At the r2SCAN+D3(BJ) level, the (001) surface of α-AgVO3 in C2/c (7.9 Å film) shows a conduction band minimum below the vacuum level of 4.85 eV.
At the r2SCAN meta-GGA level, V substituting for Mo in TiMoSi in Pnma (1 in 8) shows a unit cell dimension a of 6.706 Å, a cell parameter along the b axis of 3.345 Å, a c-axis length of 8.035 Å, an average distance from the dopant site to its 10 nearest neighbors of 2.687 Å and an atomic volume change ΔΩ/Ω0 of -0.703 %.
At the HISS level, a (100)-oriented tetragonal MnFe2Ni surface in I4/mmm (t_film = 3.5 Å) shows a net spin moment of 3.06 μB/atom.
At the r2SCAN meta-GGA level, the (100) surface of WTi3Mo2C6 in C2/m (9.2 Å film) shows an E_vac − EF of 3.92 eV.
At the DFT (PBEsol) level, the (10-11) surface of Fe2Ir3 in R-3m (9.2 Å film) shows a surface formation energy of 3.04 J/m^2.
At the DFT (PBEsol) level, a (001)-oriented monoclinic PdAgF4 surface in P2_1/c (t_film = 8.4 Å) (remark: doubtful: a missing or small moment may come from starting with too little spin, or none) shows a calculated electronic band gap of 0.00 eV.
At the HSE12s level, a (10-10)-oriented hexagonal Sc3PtZn3Si2 surface in P-62m (t_film = 22.5 Å) shows an average DOS within approximately ±0.2 eV of the Fermi level of 0.276 states/eV per atom.
At the r2SCAN meta-GGA level, Sr3Al3Si2NbO14 in P321 shows a median photon energy of the optical transitions of 10.86 eV.
At the vdW-DF3-opt2 level, cubic Ta5W3 in Im-3m shows an average DOS within approximately ±0.4 eV of the Fermi level of 0.932 states/eV per atom.
According to HSE06 hybrid DFT, the (110) surface of CoNiCu3Al5 in P4mm (6.2 Å film) (remark: doubtful: it includes the strain energy of another functional's geometry) has a surface formation energy of 1.34 J/m^2.
At the SOGGA level, neutral Va_Pt (site 2 of 4) in tetragonal Mg2Pt9Sb in P4/mmm (vs. pure elements, 24 atoms/cell) shows an E_form of 1.82 eV.
According to HISS, a (11-20)-oriented trigonal InSiO3 surface in P-31m (t_film = 4.8 Å) has a calculated lowest direct bandgap of 4.510 eV.
At the r2SCAN+D3(BJ)-ATM level, neutral Va_Zn (site 2 of 3) in tetragonal MgZn7O8 in I-42m (supercell of 32 atoms) shows a total spin moment ms of the cell of 1.997 Bohr magnetons and a highest spin moment of any atom of 0.395 Bohr magnetons.
According to r2SCAN meta-GGA, a (010)-oriented monoclinic HfMnO4 surface in P2/c (t_film = 10.3 Å) (remark: not the ground state) has a net spin moment of 0.50 μB/atom.
At the r2SCAN meta-GGA level, monoclinic CsKCdPbO4 in P2/m shows an arithmetic mean of the Voigt and Reuss shear moduli of 32.69 GPa, an isotropic Young's modulus in the Voigt–Reuss–Hill (VRH) scheme of 86.24 GPa, an alloy formation enthalpy from the P2/m parent compounds K2CdPbO4 and Cs2CdPbO4 of 42.17 meV atom⁻¹, a ν (Hill average) of 0.319, a polycrystalline P-wave velocity of 4.275 km s⁻¹ and a speed of sound (shear waves, polycrystal) of 2.204 km s⁻¹.
At the HSE06 hybrid DFT level, hexagonal Ru5Co7 in P-6m2 (remark: doubtful: the cell isn't fully relaxed) shows an average DOS within approximately ±0.4 eV of the Fermi level of 0.486 states/eV per atom, a spin polarisation near the Fermi level of -24.37 % and a highest spin moment of any atom of 2.267 Bohr magnetons.
According to r2SCAN meta-GGA, a (11-20)-oriented hexagonal LaAuSi surface in P-6m2 (t_film = 10.8 Å) has a ⟨dNN⟩ of 2.699 Å, an extent of the slab's atomic coordinates along the surface normal of 8.829 Å and a separation of the closest pair of atoms of 2.465 Å.
At the DFT (PBEsol) level, Ca_Ba in rhombohedral Ba2PdCuAl6 in R-3m (1/8 substitution) shows an average DOS within approximately ±0.4 eV of the Fermi level of 0.315 states/eV per atom.
According to r2SCAN meta-GGA, orthorhombic Nb6ZrV2Cr3 in Cmmm has an average DOS within approximately ±0.4 eV of the Fermi level of 1.280 states/eV per atom, a frequency of the highest optical mode at Γ in the computed cell of 264.8 cm^-1 and an alloy formation enthalpy from the P4/mmm parent compounds Nb2VCr and Nb2ZrCr of 43.14 meV atom⁻¹.
According to DFT (PBEsol), neutral Va_B (9-fold site) in orthorhombic TaRuB in Pmma (vs. pure elements, 36 atoms/cell) has an E_form of 1.77 eV.
At the HSE06 hybrid DFT level, the (100) surface of BaLaBi in I4/mmm (9.9 Å film) shows a calculated electronic band gap of 0.00 eV.
At the HSEsol level, a (11-20)-oriented wurtzite magnesium monosulfide surface (t_film = 18.1 Å) shows an ionisation energy of 7.20 eV.
At the HSE06 hybrid DFT level, tetragonal Sr2Pd3CuZn4 in P-4m2 shows a formation enthalpy of -0.52 eV/atom.
According to HSE06 hybrid DFT, rhombohedral Ta3C2 in R-3m has an average DOS within approximately ±0.2 eV of the Fermi level of 0.220 states/eV per atom.
According to r2SCAN meta-GGA, orthorhombic AgCuAu2Sn2 in Immm has a unit cell dimension a of 4.033 Å, a cell parameter along the b axis of 4.221 Å, a c-axis length of 13.55 Å, a ρ_calc of 11.56 g/cm³, a ⟨dNN⟩ of 2.748 Å and a separation of the closest pair of atoms of 2.735 Å.
At the HSE06 hybrid DFT level, a (10-10)-oriented hexagonal La3ZnAl3Si2 surface in P-62m (t_film = 18.7 Å) shows an E_vac − EF of 2.41 eV.
According to DFT-LDA, AlBN2 in P3m1 has an atomic volume of 8.0 Å^3/atom.
According to r2SCAN meta-GGA, Ni_In in chalcopyrite copper indium disulfide (1/10 substitution) has a total spin moment ms of the cell of 2.977 Bohr magnetons and a highest spin moment of any atom of 1.346 Bohr magnetons.
According to HISS+SOC, a (100)-oriented tetragonal Tl2HgSnTe4 surface in I-42m (t_film = 16.8 Å) has a conduction band minimum below the vacuum level of 4.57 eV.
According to r2SCAN meta-GGA, monoclinic HfZr7Si8 in Cm has an atomic volume of 17.6 Å^3/atom.
At the r2SCAN+rVV10 level, a (110)-oriented monoclinic Mn2Ta2O7 surface in C2/m (t_film = 10.5 Å) (remark: not the ground state; doubtful: it includes the strain energy of another functional's geometry) shows a surface formation energy of 0.91 J/m^2.
At the HSE06 hybrid DFT level, LiZrCoGe in F-43m shows a calculated width of the largest electronic gap close to EF of 1.716 eV and a calculated energy gap between occupied and unoccupied states of 1.716 eV.